Calculated properties

Task: estimate the HSE06 hybrid DFT result for F on O's site in amorphous In-Ga-Zn oxide (In:Ga:Zn = 1:3:2) (at an O site originally bonded to Ga at 1.89 Å, Zn at 1.99 Å, Zn at 1.99 Å, Zn at 2.00 Å) (remark: a learned potential made the glass; not checked against measurements; one site in one model).
Answer: Fermi level, counted upwards from the conduction band minimum, at which the ion takes two electrons and parts into a neutral O vacancy and a distant ion (charge +1) 0.62 eV

Q: What does r2SCAN meta-GGA give for the H interstitial next to a Sn atom occupying a Ga lattice site in wurtzite GaN (#186) (M_tot = 0 μ_B at q = +2, M_tot = 1 μ_B at q = +1, metastable state at q = +2) (remark: one charge is never the lowest (negative U); the pair isn't bound at some charges; one vibration describes it poorly; such barriers missed their lab check, and real ones can be far lower)?
A: The classical activation energy for hole capture at charge +1, from the CC diagram is 0.14 eV.

Q: What does HISS give for an Al vacancy near the interface of Si3N4 deposited on the polar faces of Al0.25Ga0.75N (IF 1, metal-face (0001) Al0.25Ga0.75N against Si3N4, depth 3.2 Å in Al0.25Ga0.75N, NN: 4 N) (remark: one site in one model; a nearby site is lower; a lower state of another sort isn't counted; the defect moves or rebonds away from this site; the same calculation in HSE06 missed its lab check)?
A: The effective correlation energy U for defect charge q = -2 is 0.47 eV.

Q: What does harmonic transition-state theory on optB88-vdW//rev-vdW-DF2 give for Si2H6* + Cl* → SiH3SiH2* + HCl* over the Co/Si-terminated (100) face of CoSi at an initial Cl coverage of 8.5 nm⁻² (slab cell with a surface area of 1.17 nm²) (remark: the same calculation in rev-vdW-DF2 missed its lab check on clean surfaces' barriers; the surface itself rearranges; the layer rearranges into a higher form than its reference, and a lower one may exist)?
A: The log₁₀(k_−1/s⁻¹), reverse step, per site with θ = 1 for each reacting adsorbate, T = 300 °C is 2.6.

Q: What does r2SCAN meta-GGA give for an α-In2Se3-type monolayer of Al2Se2Te (Se-Al-Te-Al-Se from the bottom) (whole-cell coherent switching, frozen lattice) (remark: not checked against measurements)?
A: The polarization reversal barrier is 80.20 meV per 5-atom cell.

Q: What does HSE06 on r2SCAN+rVV10 geometries give for HfO2 (polar orthorhombic Pca2₁) doped with Nd on 6.25% of the cation sublattice and charge-balanced by vacancies on 1.56% of O sites (ε = +2% (biaxial), (111) film, Hf30Nd2O63 SQS supercell, uniform P reversal, spacer and polar layers trading places) (remark: another path to the same state is lower; 4f levels left out)?
A: The calculated energy band gap (at the transition state) is 5.12 eV.

Task: estimate the RPBE//r2SCAN+rVV10 result for the reaction Si* + 4 HCOOH(g) → Si vacancy holding 4 H + Si(HCOO)4(g) at a top Si atom (originally bonded to 4 O) on a-SiO2 with 1.4 free OH/nm² (1.45 nm² slab cell) (remark: r2SCAN+rVV10 missed its lab check on which materials etch; a state may be metastable; another Si also takes a fifth neighbour, which the equation doesn't show; one patch of a glass that a learned potential made; the site is in a strained three-membered ring; the surface is metastable, as it has a lower form).
Answer: overall ΔE per removed atom -0.30 eV

Q: What does r2SCAN+rVV10 give for one H2O molecule in SnO2 glass (most stable site in a single supercell, center 2.27 Å from the nearest unperturbed host atom, shortest guest–host distance d(H–O) = 1.40 Å, static) (remark: a learned potential made the glass; for the intact gas, which may also react with the glass)?
A: The 7th highest harmonic frequency of the guest (host atoms fixed) is 470 1/cm, the 8th highest harmonic frequency of the guest (host atoms fixed) is 380 1/cm and the 9th highest harmonic frequency of the guest (host atoms fixed) is 340 1/cm.

Task: estimate the r2SCAN meta-GGA result for a BP(1 0 0) slab (#216) (18.1 Å slab, cut between atomic planes 1.13 Å apart, with P outermost on one side and B on the other, reconstructed in a cell of 3.21 × 6.41 Å, on the side cut with B outermost, for the B atom 2.01 Å below the outermost atom) (remark: may depend on the slab's thickness).
Answer: q_Bader 0.54 e and d_min(B-P) 1.947 Å

Q: What does HSE06 (partly with r2SCAN force constants) + T-matrix and Boltzmann transport give for a P atom occupying a Be lattice site in alpha-BeO (q = +1, defect density 1×10²⁰ cm⁻³, without phonon-carrier scattering) (remark: the same calculation in r2SCAN missed its lab check on dopants that give free carriers; the defect's scattering is probably a little low; from a small supercell, whose images affect the defect strongly)?
A: The mean phonon-defect scattering rate at 3 THz (force-constant perturbation only) is 62 ns⁻¹, the mean phonon-defect scattering rate at 4 THz (force-constant perturbation only) is 290 ns⁻¹, the mean phonon-defect scattering rate at 6 THz (force-constant perturbation only) is 86 ns⁻¹, the mean phonon-defect scattering rate at 8 THz (force-constant perturbation only) is 110 ns⁻¹, the mean phonon-defect scattering rate at 12 THz (force-constant perturbation only) is 150 ns⁻¹ and the mean phonon-defect scattering rate at 16 THz (force-constant perturbation only) is 180 ns⁻¹.

Q: What does G0W0@ωB97X-D3(BJ)//ωB97X-D3(BJ) give for gaseous NbF5(PMe3) (name: pentafluoro(trimethylphosphine)niobium) (remark: not checked against measurements)?
A: The binding energy of occupied level 7 counted down from the HOMO, degenerate levels counted once is 14.8 eV, the binding energy of occupied level 8 counted down from the HOMO, degenerate levels counted once is 15.1 eV, the binding energy of occupied level 9 counted down from the HOMO, degenerate levels counted once is 15.7 eV, the binding energy of occupied level 10 counted down from the HOMO, degenerate levels counted once is 15.7 eV, the binding energy of occupied level 11 counted down from the HOMO, degenerate levels counted once is 15.7 eV and the binding energy of occupied level 12 counted down from the HOMO, degenerate levels counted once is 16.2 eV.

Q: What does RPBE//rev-vdW-DF2 give for Al(N(CH3)2)Cl(ad) dissociation to Al(N(CH3)2)(ad) + Cl(ad) over RuAl(110) (Al/Ru termination)?
A: The activation energy from the adsorbed reactant is 0.54 eV.

Q: What does binary-encounter-Bethe (BEB) theory on G0W0 levels//ωB97X-D3(BJ) give for gaseous GeH3(tBu) (name: (tert-butyl)germane) (remark: not checked against measurements)?
A: The E(σ_max) for electron-impact ionization is 68 eV.

Q: What does r2SCAN+rVV10//rev-vdW-DF2 give for SiClN(C(CH3)(NCH3))(CH3) at the Co/Si-terminated CoSi2(110) surface (remark: the same calculation in rev-vdW-DF2 missed its lab check)?
A: The formation energy relative to CH4(g), NH3(g), SiH4(g), HCl(g) and H2(g) is 1.82 eV.

Q: What does rev-vdW-DF2 give for the band of the C-C stretch of CH bonded to two C and Ru (mixed with the bend of CH bonded to two C and Ru; C-C stretch of CH2 bonded to two C; the 3rd highest in wavenumber of 4 such; one mode per cell) at the reacting site after the step Ru(EtCp)2 → C14H17Ru* + H* (Ru(EtCp)2 dissociates at a C-H bond of an ethyl's CH3) on (2×2)-O/Ir(111), 0.25 ML in fcc hollow sites (1.0 nm² per periodic cell) (remark: such values missed their lab check in r2SCAN+rVV10; the product may have lower forms)?
A: The harmonic frequency is 1205 1/cm.

Task: estimate the LAK ΔSCF on r2SCAN geometries result for a Zn atom (with a share of the trapped electrons; neighbours O at 1.92 and 2.07 Å; nearest metal Zn at 2.42 Å; 2.49 Å from the defect) at interstitial H (charge -1; as a hydroxyl; nearest metals Zn at 2.5 Å, Zn at 2.5 Å, Zn at 2.6 Å, Zn at 2.6 Å and Zn at 2.9 Å) in amorphous Ga-Zn oxide (Ga:Zn = 1:5) (remark: not checked against measurements; a learned potential made the glass; it may ionize in a larger cell; metals trap two of the electrons, and in HSE06 such forms are almost never as stable as charge +1; includes a lasting rearrangement of the glass; without the cell's charged background, about 0.2 eV higher per unit of positive charge).
Answer: ΔBE(Zn 2p) relative to the Zn mean in the defect-free film 0.07 eV